Simulation summary

BaNi2Cr2O8 (P1) by PBE+U → V/N 13.0 A^3/atom
monoclinic ordered KGeBr1.5I1.5 (Cm) by DFT-PBEsol → ⟨dNN⟩ (K site, 12-fold coordination) 4.072 angstrom
trigonal NiFe2 (P-3m1), -2.4% biaxial strain parallel to (0001) by DFT-PBE → εzz (z normal to the (0001) plane) 1.262 %
monoclinic SnCdGe2O7 (C2) by DFT-PBEsol → V/N 13.0 A^3/atom
trigonal ZrSi3O8 (P3), under uniaxial strain of +0.8% in the [0001] direction by DFT-PBE → strain energy Es 0.463 meV atom⁻¹, applied uniaxial stress (σ > 0 for tension) 1.059 GPa
rhombohedral PbSiGe2 (R3m), under uniaxial strain of -1% in the [1-100] direction by DFT-PBEsol → average transverse strain 0.280 %
hexagonal Mn2Ba2Sb2O (P63/mmc) by DFT-PBEsol → D(E) averaged from about 0.4 eV below to about 0.4 eV above EF 0.483 states/eV per atom, spin polarization near the Fermi level -43.99 %, maximum spin magnetic moment on a single atom 4.053 μ_B
Sn5Ge2Si5 (Pmm2) by PET-MAD-S 1.6 (machine-learned potential) → elastic Debye temperature θD 294.2 K
rhombohedral B2O3 (R-3c), under biaxial strain of +3% in the (0001) plane, other dimensions fixed by r2SCAN+rVV10 (remark: doubtful) → hole effective mass (harmonic mean over directions) 2.013 m_e
As2Te3, ultrathin sheet, biaxially strained in plane by +0.8% by LDA+SOC → E_vac − E_VBM 5.00 eV
monoclinic B4N3P (Cm) by PET-OMat-S (machine-learned potential) → bulk modulus 272 GPa
BiSbSe3, ultrathin sheet by DFT-PBE → EA 4.67 eV
monoclinic BiSbS3 (P21/m) by PET-OMAD-S+D3(BJ) (machine-learned potential) → Voigt–Reuss–Hill shear modulus 22.20 GPa, isotropic Young's modulus in the Voigt–Reuss–Hill (VRH) scheme 56.69 GPa, Poisson's ratio from the Hill-averaged bulk and shear moduli 0.277
GaSe, ultrathin sheet, biaxially strained in plane by +1.6% by LAK → theoretical VBM–CBM gap 1.96 eV
rock-salt TiN (Fm-3m) by DFT-PBEsol → elastic modulus C44 171.6 GPa [expt.: C44 163 GPa (cubic)]
monoclinic Co2CrNa3O6 (C2/m) by PBE+U → enthalpy of formation -1.80 eV/atom